Simulation summary

Compound; Space group; Case; Method; Remark; Result
Al4GeS7; #31; valence-band holes; HSE06 + SOC; -; "thermopower S with 1e+18 carriers/cm³ at room temperature 737 μV/K; thermopower S with 1e+19 carriers/cm³ at room temperature 538 μV/K; thermopower S with 1e+20 carriers/cm³ at room temperature 340 μV/K; thermopower S with 1e+21 carriers/cm³ at room temperature 140 μV/K"
alpha-lithium aluminate; #166; valence-band holes; r²SCAN + SOC; -; "thermopower S with 1e+18 carriers/cm³ at 900 K 856 μV/K; thermopower S with 1e+19 carriers/cm³ at 900 K 658 μV/K; thermopower S with 1e+20 carriers/cm³ at 900 K 460 μV/K; thermopower S with 1e+21 carriers/cm³ at 900 K 266 μV/K"
Ga2Mg2Se5; #164; -; HSE06 + SOC; -; "undoped conductivity σ along lattice vector a divided by scattering time τ at 900 K 0.0030 ×10¹⁸ per Ω m s; σcc/τ at zero doping and T = 900 K 0.0011 ×10¹⁸ per Ω m s"
TiCr2O5; #63; at 600 K; r²SCAN+U; -; "a-axis κph within one 100 nm crystallite 8.4 W/(m K); lattice thermal conductivity along the b axis within a single 100 nm grain 7.5 W/(m K); lattice thermal conductivity κL of an individual 100 nm crystallite along the c axis 8.7 W/(m K)"
VGa2O4; #74; at 600 K; r²SCAN+U; -; "median mean free path of heat-carrying phonons 46 nm; median phonon group velocity (heat-carrying modes) 3.7 km/s; median heat-carrier lifetime 11 ps"
ammonium aluminum carbonate hydroxide (NH4Al(CO3)(OH)2); #62; mobile electrons; r²SCAN + SOC; -; "thermopower S with 1e+18 carriers/cm³ at 900 K -604 μV/K; thermopower S with 1e+19 carriers/cm³ at 900 K -407 μV/K; thermopower S with 1e+20 carriers/cm³ at 900 K -222 μV/K; thermopower S with 1e+21 carriers/cm³ at 900 K -90 μV/K"
MgTeO4; P21/c; at 600 K; r²SCAN; -; "lattice thermal conductivity (kL) 8.5 W/(m K); κ_lat without phonon-isotope scattering 8.6 W/(m K); lattice thermal conductivity κL for 100 nm grains 6.4 W/(m K); lattice contribution to the thermal diffusivity 2.5 mm²/s; constant-volume volumetric heat capacity ρc_v 3.37 MJ/(m³ K); specific-heat-weighted anharmonic phonon linewidth in percent of frequency 2.2"
AlGaInSb3; #44; -; r²SCAN+rVV10; without LO-TO splitting; highest phonon wavenumber at q = 0 (without LO–TO splitting) 324 1/cm